Within DD-RSH-CAM, K on Zn's site in zinc-blende ZnSe (F-43m) is found to have a r$_{min}$(K–Se), charge state q = +1 of 3.05 Å, a K off-site displacement, q = +1 of 1.25 Å, a r$_{min}$(K–Se), charge state q = 0 of 2.85 Å, a K off-site displacement, q = 0 of 1.09 Å, a r$_{min}$(K–Se), charge state q = -1 of 2.78 Å and a K off-site displacement, q = -1 of 0.82 Å.